Relaxed structures from a DFT study of Al on Zn's site in MgZn3Se4 (P-43m)

They can include metastable forms and reference structures, such as a clean host or a free molecule. Learned potentials proposed many of the starting structures, and made any amorphous part.

A periodic cell (AlMg6Se24Zn17, charge +1), relaxed in r2SCAN:
48
Lattice="-5.7376 -5.7376 5.7376 -5.7376 5.7376 5.7376 -5.7376 0 -11.4751" pbc="T T T"
Se -7.17 1.5 -7.243
Zn -8.58 -2.835 -5.77
Mg -5.71 -0.014 -5.735
Zn -8.619 2.907 -5.719
Se -10.033 -4.238 -4.251
Se -7.2 -1.472 -4.276
Se -9.998 1.465 -4.285
Se -12.899 -1.509 -4.245
Al -11.466 -2.872 -2.874
Zn -8.579 0.018 -2.906
Zn -2.865 -0.013 -2.88
Zn -11.471 2.86 -2.876
Zn -5.736 2.859 -2.852
Zn -14.355 0.006 -2.848
Se -7.194 -4.276 -1.479
Se -10.028 -1.509 -1.507
Se -4.259 -1.479 -1.483
Se -12.94 1.46 -1.469
Se -7.213 1.454 -1.468
Se -10.006 4.254 -1.476
Zn -8.576 -2.923 0.019
Mg -11.485 -0.003 0.01
Mg -5.727 -0.015 -0.013
Zn -8.602 2.861 0.004
Se -10.013 -4.27 1.471
Se -12.946 -1.467 1.48
Se -7.207 -1.478 1.451
Se -10 1.453 1.457
Se -4.259 1.467 1.46
Se -7.204 4.258 1.466
Zn -5.73 -2.882 2.84
Zn -2.869 -0.026 2.81
Zn -14.332 -0.02 2.904
Zn -8.6 -0.014 2.857
Zn -11.457 2.857 2.859
Zn -5.742 2.857 2.861
Se -7.186 -4.279 4.249
Se -4.253 -1.47 4.243
Se -9.988 -1.479 4.271
Se -7.199 1.451 4.263
Se -4.264 4.264 4.263
Zn -8.604 -2.917 5.7
Mg -11.469 -0.018 5.737
Mg -5.711 -0.001 5.712
Zn -8.603 2.854 5.716
Mg -5.753 5.721 5.72
Se -9.987 1.451 7.196
Se -7.194 4.248 7.193

A periodic cell (AlMg6Se24Zn17, charge -1), relaxed in r2SCAN:
48
Lattice="-5.7376 -5.7376 5.7376 -5.7376 5.7376 5.7376 -5.7376 0 -11.4751" pbc="T T T"
Se -7.27 1.46 -7.175
Mg -5.708 0.017 -5.768
Zn -8.572 -2.8 -5.699
Zn -8.632 2.972 -5.723
Mg -11.564 -5.564 -5.632
Se -7.175 -1.415 -4.263
Se -9.982 1.506 -4.289
Se -9.824 -4.304 -4.213
Se -12.986 -1.195 -4.162
Al -11.888 -3.249 -3.377
Zn -2.877 -0.044 -2.997
Zn -8.668 -0.042 -2.853
Zn -11.466 2.871 -2.892
Zn -14.417 0.152 -2.758
Se -10.128 -1.6 -1.637
Se -4.255 -1.459 -1.515
Se -7.206 1.46 -1.536
Se -9.972 4.278 -1.492
Se -7.13 -4.249 -1.431
Se -15.81 -1.376 -1.398
Se -12.924 1.551 -1.408
Zn -8.645 -2.811 -0.093
Mg -11.426 -0.044 -0.092
Mg -5.727 0.026 -0.049
Zn -8.579 2.828 -0.038
Se -9.994 -4.249 1.398
Se -7.241 -1.42 1.387
Se -10.012 1.459 1.416
Se -7.178 4.251 1.384
Se -12.876 -1.464 1.45
Se -1.496 -1.485 1.492
Se -4.325 1.431 1.526
Zn -5.814 -2.833 2.804
Zn -11.461 2.86 2.837
Zn -11.382 -2.822 2.883
Zn -2.964 -0.072 2.913
Zn -14.183 -0.033 2.935
Zn -8.681 -0.043 2.87
Zn -5.732 2.933 2.884
Se -7.218 -4.336 4.082
Se -7.228 1.499 4.217
Se -9.911 -1.543 4.291
Se -4.358 -1.512 4.336
Mg -11.359 -0.05 5.68
Mg -5.778 0.082 5.741
Zn -8.6 2.868 5.719
Zn -7.839 -3.657 6.389
Se -10.034 1.528 7.199

A periodic cell (AlMg6Se24Zn17, charge -3), relaxed in r2SCAN:
48
Lattice="-5.7376 -5.7376 5.7376 -5.7376 5.7376 5.7376 -5.7376 0 -11.4751" pbc="T T T"
Se -7.483 1.362 -7.283
Se -9.987 -1.506 -7.069
Mg -5.541 0.321 -5.965
Zn -8.659 2.838 -5.755
Zn -8.473 -2.86 -5.668
Mg -11.45 -5.694 -5.599
Se -6.986 -1.347 -4.436
Se -10.052 1.437 -4.269
Se -9.993 -4.148 -4.215
Zn -8.369 0.131 -2.999
Zn -14.297 -0.044 -2.866
Zn -11.5 2.85 -2.834
Zn -2.964 -0.038 -2.724
Al -11.405 -2.72 -2.145
Se -7.071 1.774 -1.598
Se -9.973 4.285 -1.568
Se -4.398 -1.503 -1.372
Se -12.886 1.413 -1.442
Se -8.748 -1.041 -0.98
Zn -9.4 -3.464 -0.877
Mg -11.197 -0.386 -0.509
Mg -6.27 -0.173 -0.097
Zn -8.63 2.864 -0.044
Se -12.871 -1.453 1.254
Se -10.022 1.408 1.36
Se -4.518 1.387 1.357
Se -1.523 -1.471 1.512
Se -7.285 4.288 1.527
Se -9.906 -4.252 1.596
Se -7.145 -1.543 1.817
Zn -14.259 -0.034 2.712
Zn -11.337 -2.677 2.752
Zn -3.126 -0.051 2.773
Zn -11.427 2.852 2.756
Zn -8.563 0.059 2.873
Zn -5.767 2.868 2.872
Zn -5.758 -2.906 3.119
Se -12.867 1.386 4.129
Se -10.023 -1.324 4.313
Se -4.327 4.302 4.298
Se -7.272 -4.346 4.434
Se -7.231 1.535 4.359
Zn -8.758 -2.862 5.756
Mg -5.846 -0.076 5.798
Mg -11.551 0.047 5.802
Zn -8.702 2.867 5.815
Se -7.301 -1.586 7.214
Se -10.057 1.461 7.328

A periodic cell (AlMg6Se24Zn17, charge -2, net moment 1 μB), relaxed in r2SCAN:
48
Lattice="-5.7376 -5.7376 5.7376 -5.7376 5.7376 5.7376 -5.7376 0 -11.4751" pbc="T T T"
Mg -5.765 -0.02 -11.411
Se -7.455 1.333 -7.277
Se -9.987 -1.525 -7.078
Mg -5.645 0.172 -5.872
Zn -8.641 2.857 -5.772
Zn -8.498 -2.893 -5.691
Se -7.074 -1.402 -4.369
Se -10.026 -4.238 -4.281
Se -10.034 1.468 -4.285
Se -12.941 -1.619 -4.193
Zn -8.404 0.165 -2.979
Zn -14.294 -0.05 -2.875
Zn -11.487 2.872 -2.853
Zn -2.958 -0.006 -2.797
Al -11.36 -2.933 -2.354
Se -7.059 1.778 -1.601
Se -9.974 4.296 -1.552
Se -12.869 1.411 -1.461
Se -4.393 -1.453 -1.394
Se -8.858 -0.928 -0.921
Zn -9.433 -3.303 -0.847
Mg -11.189 -0.189 -0.288
Mg -6.225 -0.122 -0.067
Zn -8.613 2.873 -0.034
Se -12.852 -1.449 1.261
Se -4.49 1.395 1.371
Se -9.949 -4.235 1.491
Se -1.538 -1.488 1.503
Se -10.001 1.473 1.451
Se -7.27 4.291 1.52
Se -7.135 -1.563 1.774
Zn -14.26 -0.04 2.712
Zn -11.31 -2.669 2.77
Zn -3.123 -0.07 2.773
Zn -11.462 2.857 2.834
Zn -8.523 0.035 2.886
Zn -5.77 2.856 2.869
Zn -5.735 -2.922 3.076
Se -12.953 1.415 4.166
Se -9.987 -1.335 4.334
Se -4.308 4.282 4.268
Se -7.28 -4.335 4.389
Se -7.215 1.521 4.366
Zn -8.713 -2.882 5.785
Mg -5.811 -0.073 5.801
Mg -11.559 0.05 5.778
Zn -8.712 2.871 5.78
Se -10.033 1.439 7.296

A periodic cell (AlMg6Se24Zn17, net moment 1 μB), relaxed in r2SCAN with forces of up to 0.27 eV/Å left:
48
Lattice="-5.7376 -5.7376 5.7376 -5.7376 5.7376 5.7376 -5.7376 0 -11.4751" pbc="T T T"
Zn -8.553 0.04 -8.621
Se -7.03 1.625 -7.392
Se -9.953 -1.434 -7.192
Mg -5.733 0.027 -5.812
Zn -8.566 2.842 -5.794
Zn -8.604 -2.879 -5.728
Mg -11.493 -0.086 -5.666
Mg -11.481 5.683 -5.722
Se -9.906 -4.415 -4.277
Se -7.192 -1.451 -4.303
Se -9.977 1.446 -4.302
Se -4.246 1.408 -4.271
Se -12.95 4.238 -4.255
Al -11.286 -2.628 -3.167
Zn -8.613 -0.029 -2.88
Zn -11.455 2.838 -2.89
Zn -5.724 2.791 -2.884
Zn -2.836 -0.018 -2.849
Se -7.197 -4.279 -1.481
Se -4.26 -1.483 -1.476
Se -7.21 1.436 -1.466
Se -12.938 1.454 -1.476
Se -9.997 4.232 -1.472
Se -9.947 -1.489 -1.387
Mg -11.476 -0.009 0.013
Mg -5.742 -0.036 0
Zn -8.601 2.854 0.001
Zn -8.556 -2.909 0.064
Se -12.893 -1.557 1.44
Se -7.202 -1.463 1.513
Se -4.289 1.439 1.471
Se -10.004 1.462 1.469
Se -7.198 4.25 1.472
Zn -11.473 2.868 2.848
Zn -5.745 -2.827 2.93
Zn -14.259 -0.111 2.874
Zn -8.613 -0.003 2.885
Zn -5.75 2.844 2.874
Se -10.054 -1.483 4.225
Se -7.197 -4.268 4.312
Se -7.191 1.432 4.3
Se -4.288 4.237 4.275
Zn -8.701 -2.884 5.698
Mg -11.473 -0.01 5.74
Zn -8.607 2.855 5.731
Se -7.476 -1.384 7.174
Se -10.081 1.537 7.208
Zn -8.741 0.084 8.639

A periodic cell (AlMg6Se24Zn17, net moment 1 μB), relaxed in r2SCAN:
48
Lattice="-5.7376 -5.7376 5.7376 -5.7376 5.7376 5.7376 -5.7376 0 -11.4751" pbc="T T T"
Se -7.46 1.405 -7.218
Mg -5.733 0.111 -5.853
Zn -8.577 -2.828 -5.784
Mg -11.493 -0.056 -5.668
Zn -8.681 2.911 -5.715
Se -9.979 -4.263 -4.336
Se -7.165 -1.418 -4.331
Se -10.037 1.492 -4.264
Se -12.808 -1.634 -4.096
Zn -5.749 -2.844 -2.898
Zn -14.295 -0.043 -2.861
Zn -2.901 -0.011 -2.879
Zn -8.531 0.09 -2.929
Zn -11.487 2.889 -2.867
Al -11.293 -3.12 -2.567
Se -7.207 -4.256 -1.493
Se -4.277 -1.479 -1.47
Se -9.925 -1.339 -1.498
Se -12.934 1.476 -1.478
Se -7.169 1.531 -1.498
Se -10.004 4.278 -1.488
Zn -8.63 -2.867 -0.033
Mg -11.454 0.042 0.003
Mg -5.77 0 -0.032
Mg -0.041 0.009 -0.006
Zn -8.604 2.875 -0.015
Se -12.927 -1.462 1.447
Se -4.329 1.478 1.442
Se -10.011 -4.253 1.454
Se -7.206 -1.476 1.456
Se -1.502 -1.457 1.475
Se -9.982 1.489 1.48
Se -7.218 4.274 1.476
Zn -5.775 -2.927 2.848
Zn -3.036 -0.074 2.821
Zn -11.416 -2.825 2.869
Zn -14.342 0.001 2.855
Zn -8.583 0.003 2.871
Zn -5.751 2.869 2.884
Se -7.247 -4.28 4.271
Se -9.953 -1.454 4.31
Se -4.354 -1.523 4.27
Se -7.188 1.446 4.3
Mg -11.483 0.005 5.731
Zn -8.61 2.856 5.737
Zn -8.568 -2.88 5.8
Se -9.982 1.429 7.213
Se -10.034 -1.436 10.001

A periodic cell (AlMg12Se48Zn35, charge +1), relaxed in r2SCAN:
96
Lattice="5.7376 11.4751 5.7376 5.7376 5.7376 -11.4751 -5.7376 11.4751 -5.7376" pbc="T T T"
Se 1.44 18.721 -15.716
Zn 2.884 17.194 -14.3
Se 1.465 15.737 -12.94
Se 4.262 24.413 -12.944
Mg -0.001 11.472 -11.469
Zn 2.875 14.344 -11.469
Mg 0.03 17.193 -11.447
Zn 2.891 20.043 -11.448
Se 4.311 9.988 -9.975
Se 1.48 12.935 -9.999
Se 7.204 12.958 -10.005
Se -1.467 15.745 -10.008
Se 4.268 15.749 -10.01
Se 1.467 18.684 -9.995
Se 4.263 21.481 -10.015
Al 5.743 8.611 -8.602
Zn 2.86 11.505 -8.561
Zn -0.001 14.338 -8.6
Zn 5.739 14.366 -8.605
Zn 2.876 17.208 -8.6
Zn 0.002 20.08 -8.582
Zn 5.735 20.076 -8.606
Zn 2.865 22.943 -8.607
Zn 5.733 25.805 -8.607
Se 4.31 7.243 -7.224
Se 1.469 10.011 -7.206
Se 7.175 9.982 -7.23
Se -1.483 12.945 -7.195
Se 4.279 12.959 -7.202
Se 1.469 15.74 -7.21
Se 7.209 15.754 -7.205
Se 4.267 18.685 -7.205
Se 1.471 21.482 -7.203
Se 7.216 21.483 -7.198
Se 4.27 24.412 -7.207
Zn -2.846 14.398 -5.764
Mg 11.451 17.2 -5.756
Zn 8.593 20.052 -5.757
Mg 0.001 5.74 -5.743
Zn 2.857 8.659 -5.707
Mg -0.002 11.482 -5.731
Mg 5.712 11.499 -5.713
Zn 8.597 14.344 -5.748
Zn 2.866 14.351 -5.731
Mg 0.007 17.215 -5.742
Mg 5.734 17.216 -5.738
Zn 2.863 20.077 -5.734
Zn 2.873 25.815 -5.742
Se 1.479 7.217 -4.283
Se -1.484 10.021 -4.269
Se 4.28 10.011 -4.253
Se 1.472 12.944 -4.27
Se 7.211 12.942 -4.274
Se -1.463 15.747 -4.262
Se 4.272 15.746 -4.268
Se 10.009 15.739 -4.272
Se 1.464 18.68 -4.267
Se 7.209 18.691 -4.263
Se 4.263 21.484 -4.264
Zn 2.874 5.747 -2.875
Zn -0.002 8.615 -2.876
Zn 2.868 11.485 -2.86
Zn 0.017 14.344 -2.867
Zn 5.741 14.345 -2.874
Zn 2.865 17.21 -2.872
Zn 8.597 17.198 -2.901
Zn -0.005 20.081 -2.877
Zn 5.72 20.085 -2.865
Zn 2.859 22.95 -2.872
Se 1.464 4.279 -1.48
Se -1.467 7.208 -1.469
Se 4.263 7.204 -1.463
Se 1.467 10.009 -1.478
Se -1.464 12.947 -1.469
Se 4.278 12.948 -1.471
Se 1.471 15.742 -1.472
Se 7.223 15.757 -1.473
Se 4.266 18.683 -1.469
Se 1.464 21.485 -1.463
Mg 0.03 5.768 -0.021
Zn 2.87 8.619 -0.008
Mg 0.009 11.474 0.002
Mg 5.737 11.474 0.001
Zn 2.871 14.341 -0.008
Mg 0.007 17.21 -0.003
Zn 2.864 20.078 -0.004
Se 4.265 10.007 1.47
Se 7.207 12.95 1.465
Se 1.468 12.95 1.465
Se 4.271 15.747 1.462
Se 1.469 18.68 1.47
Zn 2.889 5.766 2.834
Zn 2.863 11.474 2.859
Zn 5.735 14.347 2.852
Zn 2.873 17.208 2.863
Se 4.272 12.948 4.264

A periodic cell (AlMg6Se24Zn17, charge +1), relaxed in HSE06:
48
Lattice="-5.7376 -5.7376 5.7376 -5.7376 5.7376 5.7376 -5.7376 0 -11.4751" pbc="T T T"
Se -7.163 1.492 -7.242
Zn -8.589 -2.831 -5.768
Mg -11.447 0.001 -5.763
Mg -5.706 -0.009 -5.734
Zn -8.61 2.907 -5.723
Se -12.901 -1.501 -4.251
Se -7.191 -1.47 -4.287
Se -9.997 1.463 -4.293
Se -10.035 -4.248 -4.249
Al -11.468 -2.872 -2.876
Zn -8.581 0.012 -2.911
Zn -2.864 -0.021 -2.877
Zn -11.469 2.859 -2.877
Zn -14.354 0.012 -2.842
Zn -5.735 2.86 -2.849
Se -7.188 -4.273 -1.476
Se -10.036 -1.503 -1.502
Se -4.266 -1.476 -1.471
Se -7.211 1.445 -1.468
Se -12.936 1.463 -1.458
Se -10.013 4.254 -1.465
Zn -8.583 -2.922 0.019
Mg -11.486 -0.002 0.01
Mg -5.729 -0.012 -0.012
Zn -8.6 2.856 0.002
Se -7.201 -1.477 1.442
Se -10.012 -4.276 1.476
Se -12.939 -1.46 1.478
Se -10 1.444 1.453
Se -4.273 1.466 1.46
Se -7.197 4.261 1.456
Zn -5.722 -2.88 2.834
Zn -2.869 -0.021 2.806
Zn -14.331 -0.023 2.913
Zn -8.599 -0.02 2.858
Zn -11.451 2.858 2.856
Zn -5.75 2.857 2.865
Se -7.186 -4.276 4.244
Se -4.258 -1.457 4.244
Se -9.992 -1.475 4.28
Se -7.198 1.44 4.267
Se -4.27 4.267 4.269
Zn -8.611 -2.921 5.703
Mg -11.469 -0.016 5.734
Zn -8.6 2.853 5.715
Mg -5.757 5.726 5.719
Se -9.986 1.443 7.186
Se -7.189 4.252 7.188

A periodic cell (AlMg6Se24Zn17, net moment 1 μB), relaxed in HSE06:
48
Lattice="-5.7376 -5.7376 5.7376 -5.7376 5.7376 5.7376 -5.7376 0 -11.4751" pbc="T T T"
Zn -8.556 0.033 -8.624
Se -7.048 1.596 -7.382
Se -9.96 -1.432 -7.188
Mg -5.731 0.038 -5.817
Zn -8.557 2.854 -5.812
Zn -8.591 -2.87 -5.734
Mg -11.472 -0.085 -5.659
Se -9.927 -4.381 -4.283
Se -7.176 -1.441 -4.311
Se -4.252 1.409 -4.269
Se -9.966 1.458 -4.317
Se -12.942 4.238 -4.26
Al -11.295 -2.635 -3.146
Zn -5.732 -2.86 -2.886
Zn -8.607 -0.023 -2.891
Zn -2.836 -0.021 -2.851
Zn -11.447 2.833 -2.892
Zn -5.73 2.802 -2.885
Se -7.188 -4.287 -1.483
Se -4.262 -1.475 -1.463
Se -12.936 1.449 -1.481
Se -7.202 1.431 -1.465
Se -10.002 4.23 -1.458
Se -9.954 -1.48 -1.402
Mg -11.481 -0.005 0.005
Mg -5.748 -0.038 0.003
Zn -8.595 2.843 0.007
Zn -8.562 -2.921 0.054
Se -12.902 -1.53 1.44
Se -7.213 -1.462 1.503
Se -4.3 1.426 1.47
Se -10.015 1.456 1.467
Se -7.188 4.25 1.469
Zn -5.739 -2.821 2.918
Zn -14.282 -0.103 2.884
Zn -8.616 0.008 2.89
Zn -5.757 2.827 2.88
Se -10.057 -1.476 4.236
Se -7.196 -4.262 4.303
Se -7.189 1.423 4.317
Se -4.31 4.244 4.283
Zn -8.705 -2.897 5.703
Mg -11.473 -0.008 5.743
Zn -8.608 2.847 5.737
Mg -5.755 5.697 5.754
Se -7.425 -1.407 7.173
Se -10.071 1.513 7.213
Zn -8.724 0.06 8.643

A periodic cell (AlMg6Se24Zn17, charge -1), relaxed in HSE06:
48
Lattice="-5.7376 -5.7376 5.7376 -5.7376 5.7376 5.7376 -5.7376 0 -11.4751" pbc="T T T"
Se -7.257 1.464 -7.164
Mg -5.701 0.018 -5.767
Zn -8.564 -2.795 -5.707
Zn -8.638 2.968 -5.724
Mg -11.559 -5.552 -5.627
Se -7.17 -1.404 -4.265
Se -9.98 1.493 -4.283
Se -9.811 -4.302 -4.21
Se -12.969 -1.197 -4.154
Al -11.894 -3.274 -3.387
Zn -2.884 -0.044 -3.001
Zn -11.471 2.873 -2.898
Zn -8.673 -0.049 -2.837
Zn -14.416 0.159 -2.755
Se -10.151 -1.616 -1.648
Se -4.258 -1.457 -1.507
Se -7.199 1.461 -1.537
Se -9.985 4.273 -1.487
Se -7.13 -4.245 -1.429
Se -15.815 -1.362 -1.391
Se -12.907 1.54 -1.398
Zn -8.655 -2.807 -0.097
Mg -11.412 -0.054 -0.094
Mg -5.734 0.023 -0.053
Zn -8.573 2.836 -0.041
Se -10.006 -4.241 1.403
Se -12.875 -1.461 1.437
Se -7.244 -1.417 1.391
Se -10.011 1.462 1.403
Se -7.164 4.255 1.385
Se -1.495 -1.463 1.484
Se -4.342 1.424 1.52
Zn -5.806 -2.832 2.802
Zn -11.455 2.861 2.832
Zn -11.382 -2.806 2.893
Zn -2.959 -0.054 2.915
Zn -14.183 -0.044 2.945
Zn -8.699 -0.049 2.876
Zn -5.731 2.929 2.893
Se -7.214 -4.342 4.079
Se -7.231 1.482 4.214
Se -9.893 -1.563 4.322
Se -4.358 -1.497 4.337
Mg -11.359 -0.058 5.666
Mg -5.775 0.087 5.741
Zn -8.594 2.867 5.716
Zn -7.873 -3.643 6.367
Se -10.04 1.516 7.182

A periodic cell (AlMg6Se24Zn17, charge -3), relaxed in HSE06 with forces of up to 0.11 eV/Å left:
48
Lattice="-5.7376 -5.7376 5.7376 -5.7376 5.7376 5.7376 -5.7376 0 -11.4751" pbc="T T T"
Se -7.492 1.357 -7.29
Se -9.978 -1.51 -7.055
Mg -5.543 0.333 -5.973
Zn -8.656 2.848 -5.753
Mg -11.441 -5.687 -5.594
Zn -8.474 -2.868 -5.648
Se -6.975 -1.337 -4.445
Se -10.06 1.434 -4.279
Se -10.014 -4.137 -4.193
Zn -8.374 0.13 -3.002
Zn -14.291 -0.052 -2.869
Zn -11.5 2.85 -2.828
Zn -2.961 -0.037 -2.725
Al -11.414 -2.717 -2.115
Se -7.072 1.754 -1.584
Se -9.974 4.298 -1.563
Se -4.413 -1.497 -1.375
Se -12.891 1.408 -1.433
Se -8.746 -1.029 -0.959
Zn -9.366 -3.454 -0.867
Mg -11.2 -0.384 -0.531
Mg -6.276 -0.185 -0.09
Zn -8.635 2.858 -0.04
Se -12.856 -1.436 1.241
Se -10.03 1.379 1.341
Se -4.525 1.385 1.34
Se -1.513 -1.461 1.509
Se -7.282 4.288 1.524
Se -9.911 -4.25 1.595
Se -7.171 -1.558 1.798
Zn -14.261 -0.024 2.704
Zn -11.421 2.845 2.739
Zn -11.345 -2.675 2.759
Zn -3.139 -0.054 2.763
Zn -8.558 0.067 2.871
Zn -5.768 2.862 2.872
Zn -5.755 -2.904 3.114
Se -12.849 1.377 4.125
Se -10.019 -1.318 4.311
Se -4.333 4.306 4.3
Se -7.265 -4.347 4.437
Se -7.227 1.538 4.376
Zn -8.757 -2.863 5.757
Mg -5.846 -0.084 5.795
Mg -11.549 0.042 5.805
Zn -8.707 2.878 5.817
Se -7.283 -1.594 7.212
Se -10.059 1.456 7.324

A periodic cell (AlMg6Se24Zn17, charge -2, net moment 1 μB), relaxed in HSE06 with forces of up to 0.12 eV/Å left:
48
Lattice="-5.7376 -5.7376 5.7376 -5.7376 5.7376 5.7376 -5.7376 0 -11.4751" pbc="T T T"
Mg -5.763 -0.015 -11.413
Se -7.453 1.325 -7.292
Se -9.987 -1.529 -7.071
Mg -5.644 0.182 -5.878
Zn -8.636 2.853 -5.778
Zn -8.499 -2.895 -5.678
Se -7.063 -1.392 -4.374
Se -10.039 -4.237 -4.266
Se -10.044 1.467 -4.294
Se -12.925 -1.627 -4.191
Zn -8.412 0.164 -2.983
Zn -14.289 -0.055 -2.882
Zn -2.961 -0.016 -2.796
Zn -11.495 2.865 -2.845
Al -11.357 -2.927 -2.337
Se -7.066 1.759 -1.587
Se -9.983 4.305 -1.551
Se -4.405 -1.446 -1.382
Se -12.875 1.396 -1.445
Se -8.852 -0.915 -0.904
Zn -9.401 -3.297 -0.83
Mg -11.184 -0.189 -0.294
Mg -6.229 -0.129 -0.06
Zn -8.62 2.878 -0.032
Se -12.846 -1.439 1.246
Se -4.49 1.396 1.357
Se -10 1.451 1.438
Se -9.955 -4.235 1.496
Se -1.525 -1.478 1.5
Se -7.262 4.291 1.516
Se -7.17 -1.577 1.74
Zn -14.26 -0.036 2.714
Zn -11.321 -2.67 2.775
Zn -3.131 -0.077 2.763
Zn -11.45 2.861 2.822
Zn -8.513 0.039 2.885
Zn -5.768 2.852 2.871
Zn -5.746 -2.912 3.065
Se -12.934 1.416 4.162
Se -9.987 -1.328 4.33
Se -4.308 4.289 4.273
Se -7.281 -4.338 4.384
Se -7.21 1.525 4.383
Zn -8.709 -2.876 5.784
Mg -5.812 -0.08 5.8
Mg -11.558 0.048 5.78
Zn -8.713 2.882 5.786
Se -10.042 1.44 7.295

A periodic cell (AlMg6Se24Zn17, charge +1), relaxed in DD-RSH-CAM:
48
Lattice="-5.7376 -5.7376 5.7376 -5.7376 5.7376 5.7376 -5.7376 0 -11.4751" pbc="T T T"
Se -7.145 1.5 -7.251
Se -10.013 4.276 -7.197
Zn -8.593 -2.836 -5.764
Mg -11.448 -0.005 -5.757
Mg -5.708 -0.004 -5.739
Zn -8.606 2.902 -5.728
Se -7.185 -1.462 -4.296
Se -10.001 1.455 -4.3
Se -12.92 4.259 -4.291
Se -10.052 -4.24 -4.241
Se -12.881 -1.51 -4.242
Al -11.468 -2.875 -2.877
Zn -8.585 0.008 -2.908
Zn -2.864 -0.017 -2.878
Zn -11.469 2.855 -2.877
Zn -14.349 0.008 -2.845
Zn -5.736 2.861 -2.848
Se -7.183 -4.279 -1.471
Se -10.055 -1.512 -1.51
Se -4.272 -1.47 -1.466
Se -7.207 1.438 -1.463
Se -12.933 1.455 -1.451
Se -10.02 4.262 -1.461
Zn -8.588 -2.919 0.013
Mg -11.486 -0.007 0.005
Mg -5.729 -0.012 -0.012
Mg -0.018 -0.007 -0.014
Zn -8.601 2.857 0.001
Se -7.197 -1.472 1.434
Se -10.008 1.435 1.443
Se -10.02 -4.28 1.469
Se -12.936 -1.454 1.471
Se -4.278 1.46 1.456
Se -7.191 4.268 1.45
Zn -5.72 -2.879 2.833
Zn -2.865 -0.015 2.81
Zn -14.334 -0.017 2.909
Zn -8.599 -0.018 2.858
Zn -11.451 2.858 2.853
Zn -5.749 2.857 2.867
Se -7.178 -4.28 4.251
Se -9.996 -1.47 4.288
Se -4.262 -1.452 4.251
Se -7.19 1.431 4.276
Zn -8.606 -2.919 5.709
Mg -11.469 -0.015 5.734
Zn -8.599 2.853 5.716
Se -9.99 1.435 7.181

A periodic cell (AlMg6Se24Zn17, net moment 1 μB), relaxed in DD-RSH-CAM:
48
Lattice="-5.7376 -5.7376 5.7376 -5.7376 5.7376 5.7376 -5.7376 0 -11.4751" pbc="T T T"
Zn -8.54 0.05 -8.617
Se -7.008 1.632 -7.404
Se -9.959 -1.422 -7.198
Mg -5.736 0.052 -5.825
Zn -8.544 2.855 -5.828
Zn -8.605 -2.866 -5.726
Mg -11.456 -0.105 -5.64
Se -9.955 -4.38 -4.275
Se -7.169 -1.433 -4.323
Se -4.266 1.407 -4.275
Se -9.966 1.462 -4.326
Se -12.94 4.246 -4.263
Al -11.262 -2.602 -3.173
Zn -5.731 -2.853 -2.89
Zn -8.624 -0.038 -2.899
Zn -2.841 -0.022 -2.854
Zn -11.444 2.835 -2.895
Zn -5.736 2.809 -2.881
Se -7.19 -4.286 -1.482
Se -4.264 -1.476 -1.455
Se -12.932 1.448 -1.469
Se -7.208 1.42 -1.468
Se -9.979 -1.486 -1.392
Se -10.013 4.239 -1.448
Mg -11.481 0.001 0.013
Mg -5.752 -0.038 -0.003
Zn -8.593 2.84 0.007
Zn -8.565 -2.925 0.057
Se -12.899 -1.52 1.43
Se -7.204 -1.456 1.493
Se -4.31 1.417 1.47
Se -10.012 1.453 1.467
Se -7.187 4.251 1.467
Zn -5.734 -2.822 2.912
Zn -14.29 -0.107 2.888
Zn -8.615 0.005 2.895
Zn -5.764 2.818 2.889
Se -7.192 -4.272 4.304
Se -10.064 -1.468 4.252
Se -7.176 1.397 4.333
Se -4.313 4.248 4.286
Zn -8.711 -2.912 5.703
Mg -11.483 -0.007 5.744
Zn -8.602 2.838 5.738
Mg -5.759 5.695 5.752
Se -7.41 -1.434 7.191
Se -10.072 1.499 7.201
Zn -8.721 0.056 8.65

A periodic cell (AlMg6Se24Zn17, charge -1), relaxed in DD-RSH-CAM with forces of up to 0.13 eV/Å left:
48
Lattice="-5.7376 -5.7376 5.7376 -5.7376 5.7376 5.7376 -5.7376 0 -11.4751" pbc="T T T"
Se -7.244 1.472 -7.169
Mg -5.702 0.026 -5.768
Zn -8.563 -2.789 -5.705
Zn -8.62 2.973 -5.72
Mg -11.564 -5.542 -5.614
Se -7.156 -1.394 -4.271
Se -9.985 1.494 -4.301
Se -9.823 -4.295 -4.209
Se -12.957 -1.203 -4.159
Al -11.907 -3.29 -3.404
Zn -2.884 -0.041 -2.996
Zn -11.469 2.871 -2.897
Zn -8.684 -0.054 -2.848
Zn -14.418 0.149 -2.752
Se -10.164 -1.622 -1.649
Se -4.265 -1.452 -1.503
Se -7.207 1.444 -1.531
Se -9.988 4.279 -1.476
Se -7.108 -4.264 -1.421
Se -15.825 -1.359 -1.372
Se -12.908 1.538 -1.396
Zn -8.656 -2.822 -0.108
Mg -11.417 -0.059 -0.101
Mg -5.739 0.021 -0.054
Zn -8.579 2.828 -0.034
Se -10.007 -4.25 1.402
Se -7.25 -1.412 1.373
Se -10.014 1.431 1.407
Se -7.166 4.264 1.375
Se -12.854 -1.452 1.452
Se -1.486 -1.464 1.478
Se -4.363 1.426 1.518
Zn -5.804 -2.818 2.792
Zn -11.452 2.854 2.826
Zn -11.376 -2.821 2.91
Zn -8.687 -0.058 2.894
Zn -14.189 -0.039 2.946
Zn -2.945 -0.039 2.904
Zn -5.737 2.941 2.895
Se -7.192 -4.345 4.077
Se -7.221 1.48 4.226
Se -4.353 -1.49 4.332
Se -9.882 -1.576 4.356
Mg -11.348 -0.059 5.68
Mg -5.772 0.079 5.739
Zn -8.594 2.869 5.716
Zn -7.933 -3.587 6.319
Se -10.035 1.514 7.185
